| Compound | Space group | Theory | ΔE_f [eV per atom] |
|---|---|---|---|
| AlBGaN₃ | Cc | DFT (r2SCAN) | -1.0 |
| MnMoN | Pmn2₁ | DFT-PBEsol | -0.3 |
| CuPd₂ | Pnma | DFT (r2SCAN) | -0.1 |
| V2WO7 | P21/c | r2SCAN+U+rVV10 | -2.3 |
| B₂BiSe₆ | P1̄ | r2SCAN+rVV10 | -0.2 |
| Gd₂O₅Ru | C2/m | DFT (r2SCAN) | -2.8 |
| BaMg₃O₄ | P4/nmm | DFT (r2SCAN) | -2.8 |
| ScInHfS5 | I41/amd | r2SCAN+rVV10 | -1.6 |
| N₁₁SnTi₁₁ | P4/mmm | DFT (r2SCAN) | -1.8 |
| AgNiPS₄ | I4/mcm | r2SCAN+rVV10 | -0.2 |
| AgAlAu₄Zn₂ | P4/mmm | r2SCAN+rVV10 | -0.2 |
| Ba3Ni2O5 | Cmme | r2SCAN+U | -2.1 |